AlB2-type CrB2 (space group P6/mmm) by DFT-PBEsol -> Drude plasma energy ħω_p along the c axis 6.509 eV, ⟨ρλ⟩ (orientational average) 5.645 10⁻¹⁶ Ω m², in-plane ρ$_{0}$ × λ (⊥ c) 6.792 10⁻¹⁶ Ω m², ρ × λ parallel to the c axis 4.220 10⁻¹⁶ Ω m²
TiAgPt2 (space group P4/mmm), on the lattice of TiAgAl2 by DFT-PBEsol -> Drude plasma energy ħω_p along the c axis 4.293 eV, ⟨ρλ⟩ (orientational average) 11.28 10⁻¹⁶ Ω m², in-plane ρ$_{0}$ × λ (⊥ c) 14.43 10⁻¹⁶ Ω m², ρ × λ parallel to the c axis 7.848 10⁻¹⁶ Ω m²
hexagonal intermetallic Co$_{3}$Pd (space group P$\bar{6}$m2, #187) by DFT-PBEsol -> Drude plasma energy ħω_p along the c axis 5.450 eV, ⟨ρλ⟩ (orientational average) 6.942 10⁻¹⁶ Ω m², in-plane ρ$_{0}$ × λ (⊥ c) 6.698 10⁻¹⁶ Ω m², ρ × λ parallel to the c axis 7.487 10⁻¹⁶ Ω m²
FeCoPd2 (space group I-4m2) by DFT-PBE -> Drude plasma energy ħω_p along the c axis 5.772 eV, ⟨ρλ⟩ (orientational average) 8.476 10⁻¹⁶ Ω m², in-plane ρ$_{0}$ × λ (⊥ c) 9.009 10⁻¹⁶ Ω m², ρ × λ parallel to the c axis 7.578 10⁻¹⁶ Ω m²
hexagonal intermetallic Co$_{2}$RuCu (space group P$\bar{6}$m2, #187) by DFT-PBE -> Drude plasma energy ħω_p along the c axis 4.996 eV, ⟨ρλ⟩ (orientational average) 7.029 10⁻¹⁶ Ω m², in-plane ρ$_{0}$ × λ (⊥ c) 6.444 10⁻¹⁶ Ω m², ρ × λ parallel to the c axis 8.585 10⁻¹⁶ Ω m²
MnFeCo (space group I4mm) by DFT-PBE (remark: doubtful) -> Drude plasma energy ħω_p along the c axis 4.410 eV, ⟨ρλ⟩ (orientational average) 5.176 10⁻¹⁶ Ω m², in-plane ρ$_{0}$ × λ (⊥ c) 4.432 10⁻¹⁶ Ω m², ρ × λ parallel to the c axis 7.789 10⁻¹⁶ Ω m²
Ru2Pt (space group P-3m1) by DFT-PBE (remark: doubtful) -> Drude plasma energy ħω_p along the c axis 6.009 eV
L10 FeNi (space group P4/mmm, #123) by DFT-PBEsol -> Drude plasma energy ħω_p along the c axis 6.373 eV, ⟨ρλ⟩ (orientational average) 6.976 10⁻¹⁶ Ω m², in-plane ρ$_{0}$ × λ (⊥ c) 6.660 10⁻¹⁶ Ω m², ρ × λ parallel to the c axis 7.708 10⁻¹⁶ Ω m²
tetragonal intermetallic RhPtCu$_{2}$ (space group P4/mmm, #123), same cell size and shape as RhPtAl$_{2}$ by DFT-PBEsol -> Drude plasma energy ħω_p along the c axis 5.854 eV, ⟨ρλ⟩ (orientational average) 7.060 10⁻¹⁶ Ω m², in-plane ρ$_{0}$ × λ (⊥ c) 7.393 10⁻¹⁶ Ω m², ρ × λ parallel to the c axis 6.476 10⁻¹⁶ Ω m²
TiCrC (space group R3m), on the lattice of TiTaC by DFT-PBEsol -> Drude plasma energy ħω_p along the c axis 2.895 eV, ⟨ρλ⟩ (orientational average) 11.39 10⁻¹⁶ Ω m², in-plane ρ$_{0}$ × λ (⊥ c) 9.901 10⁻¹⁶ Ω m², ρ × λ parallel to the c axis 16.29 10⁻¹⁶ Ω m²
hexagonal intermetallic FeCo$_{2}$Ni (space group P$\bar{6}$m2, #187) by DFT-PBEsol -> Drude plasma energy ħω_p along the c axis 5.016 eV, ⟨ρλ⟩ (orientational average) 6.603 10⁻¹⁶ Ω m², in-plane ρ$_{0}$ × λ (⊥ c) 6.103 10⁻¹⁶ Ω m², ρ × λ parallel to the c axis 7.895 10⁻¹⁶ Ω m²
hexagonal intermetallic CoPd (space group P$\bar{6}$m2, #187) by DFT-PBE -> Drude plasma energy ħω_p along the c axis 5.867 eV, ⟨ρλ⟩ (orientational average) 7.212 10⁻¹⁶ Ω m², in-plane ρ$_{0}$ × λ (⊥ c) 6.836 10⁻¹⁶ Ω m², ρ × λ parallel to the c axis 8.104 10⁻¹⁶ Ω m²
Co2Pd (space group I4/mmm) by DFT-PBE -> Drude plasma energy ħω_p along the c axis 5.315 eV, ⟨ρλ⟩ (orientational average) 7.292 10⁻¹⁶ Ω m², in-plane ρ$_{0}$ × λ (⊥ c) 6.041 10⁻¹⁶ Ω m², ρ × λ parallel to the c axis 12.45 10⁻¹⁶ Ω m²
FeIrNi2 (space group P-3m1), on the lattice of FeCoNi2 by DFT-PBE -> Drude plasma energy ħω_p along the c axis 3.676 eV, ⟨ρλ⟩ (orientational average) 6.056 10⁻¹⁶ Ω m², in-plane ρ$_{0}$ × λ (⊥ c) 4.977 10⁻¹⁶ Ω m², ρ × λ parallel to the c axis 10.69 10⁻¹⁶ Ω m²